DFT results

Within DFT-HSE06, the (001) surface plane of aluminum vanadium oxide Al2VO5 [Cmcm] (slab thickness = 14.3 Å) (remark: doubtful: it includes the strain energy of another functional's geometry) is found to have a surface energy σ of 0.94 J/m^2. The (100) surface of SrPdZnSn2 [P4/nmm] (4.5 Å film) was studied in DFT-r2SCAN, where its surface energy σ equals 0.78 J/m^2. Within DFT-PBEsol, intermetallic Mg5Rh4Pd(110) [P4/mmm] (slab thickness = 8.8 Å) is found to have a surface energy σ of 1.64 J/m^2. Within DFT-r2SCAN, intermetallic Pt3Cu(10-10) [R-3m] (slab thickness = 4.7 Å) is found to have a surface energy σ of 1.92 J/m^2. Within DFT-PBEsol, ordered Mg0.8Zn0.2In(101) [P4/mmm] (slab thickness = 9.4 Å) is found to have a surface energy σ of 0.66 J/m^2. CuGeSiP3(010) [Cm] (slab thickness = 7.5 Å) was studied in DFT-HSE06 (remark: doubtful: it includes the strain energy of another functional's geometry), where its surface energy σ equals 0.84 J/m^2. Within DFT-r2SCAN, intermetallic NiCu(001) [C2/m] (slab thickness = 15.4 Å) (remark: doubtful: it includes the strain energy of another functional's geometry) is found to have a surface energy σ of 2.26 J/m^2. The (11-20) surface of AgAuPdSn [P3m1] (7.7 Å film) was studied in TM (remark: doubtful: it includes the strain energy of another functional's geometry), where its surface energy σ equals 1.02 J/m^2. The (001) surface of NiZnAs [P4/nmm] (22.1 Å film) was studied in DFT (LDA) (remark: doubtful: it includes the strain energy of another functional's geometry), where its surface energy σ equals 1.13 J/m^2. Within DFT-r2SCAN, intermetallic Ag2CuZn3(010) [Cmmm] (slab thickness = 12.6 Å) is found to have a surface energy σ of 1.19 J/m^2. Within DFT-r2SCAN, the (010) surface plane of hafnium tantalum carbide HfTa2C2 [Immm] (slab thickness = 4.3 Å) is found to have a surface energy σ of 2.50 J/m^2. The (11-20) surface of SrCaAu2Zn2 [P-3m1] (11.3 Å film) was studied in DFT (LDA) (remark: doubtful: it includes the strain energy of another functional's geometry), where its surface energy σ equals 1.22 J/m^2. Within OFR2, intermetallic Mg2Zn3Al2(110) [C2/m] (slab thickness = 11.1 Å) (remark: doubtful: it includes the strain energy of another functional's geometry) is found to have a surface energy σ of 0.92 J/m^2. Within DFT-PBEsol, the (010) surface plane of barium strontium oxide BaSr5O6 [C2/m] (slab thickness = 11.0 Å) is found to have a surface energy σ of 1.26 J/m^2. The (100) surface plane of silver tin selenide AgSn4Se5 [I4/m] (slab thickness = 9.2 Å) was studied in DFT-PBEsol, where its surface energy σ equals 0.30 J/m^2. intermetallic Ta4PtNi(101) [P4/mcc] (slab thickness = 7.8 Å) was studied in BEEF-vdW (remark: doubtful: it includes the strain energy of another functional's geometry), where its surface energy σ equals 2.64 J/m^2. Within DFT-PBEsol, Sc2Ge2Se5(010) [Cm] (slab thickness = 5.5 Å) is found to have a surface energy σ of 0.25 J/m^2. The (10-11) surface of La4ZnAl2 [R-3m] (4.5 Å film) was studied in HISS (remark: doubtful: it includes the strain energy of another functional's geometry), where its surface energy σ equals 0.96 J/m^2. intermetallic Ru2PtNiAl4(110) [P4/mmm] (slab thickness = 10.6 Å) was studied in DFT-r2SCAN, where its surface energy σ equals 2.02 J/m^2. The (100) surface plane of tungsten titanium oxide WTiO4 [P21212] (slab thickness = 7.0 Å) was studied in DFT (LDA) (remark: doubtful: it includes the strain energy of another functional's geometry), where its surface energy σ equals 1.69 J/m^2. intermetallic TiCo5(100) [Cmmm] (slab thickness = 3.5 Å) was studied in MEAM (force field), where its surface energy σ equals 2.30 J/m^2. The (010) surface of RbSr2TaO5 [Immm] (12.5 Å film) was studied in DFT-PBEsol, where its surface energy σ equals 0.98 J/m^2. intermetallic BaCaHgBi2(010) [Cmc21] (slab thickness = 9.3 Å) was studied in SevenNet-l3i5 (machine-learned potential), where its surface energy σ equals 0.30 J/m^2. Within DFT-PBEsol, the (11-20) surface plane of lithium barium copper phosphide LiBa2CuP2 [P-6m2] (slab thickness = 6.4 Å) is found to have a surface energy σ of 0.81 J/m^2.